DFT results

Compound	System	Functional	Remark	Shortest bond from adsorbate Cl to surface Sn [Å]	Shortest bond from adsorbate Zr to surface O [Å]	Largest change in Zr-Cl bond length on adsorption [Å]
ZrCl4 adsorption on clean P4_2/mnm SnO2(110)	coverage 0.78 per nm², intact	r²SCAN+rVV10	partly dissociated, with a bond stretched by over 18%; at best metastable, as a reacted form is lower in r2SCAN+rVV10	2.47	2.11	0.427